First-principles data

crystal & case & method & remark & O 1s BE shift (initial state only) vs. mean O BE of the defect-free film [eV] & initial-state O 1s core-level binding energy shift relative to the same atom in the defect-free structure [eV] \\
\hline
a-InGaZnO$_{4}$ model prepared by cooling at 3 K/ps & O atom (bonded to 2 Ga and 1 Zn; 3.30 Å from the defect) at interstitial H (charge +1; as a hydroxyl; nearest metals Zn at 2.4 Å, Zn at 2.5 Å, In at 2.6 Å, Ga at 2.9 Å and In at 3.0 Å) & r2SCAN & not checked against measurements; a learned potential made the glass; includes a lasting rearrangement of the glass; without the cell's charged background, about 0.2 eV higher per unit of positive charge; with the core hole its sign may differ & 0.03 & 0.17 \\